DFT results

Crystal  Symmetry  System  Method  Remark  Result
Ti4W3IrSi8  Pm  -  PET-MAD-S 1.6 (machine-learned potential)  doubtful: it relaxed to a cell whose proportions differ from the given one's by over 8%; without LO-TO splitting  maximum zone-center phonon frequency (no LO-TO splitting) 470 cm-1
Cd2SSe  -  sheet  PBE  -  mean 2D Young's modulus 56.11 N/m
TaSiC2  P6_3mc  uniaxial [1-100] strain of -2.25%  PBEsol  -  cell volume per atom 12.0 Å³/atom
Cu2HgSiTe4  I-4  -  PBE  -  cell volume per atom 29.0 Å³/atom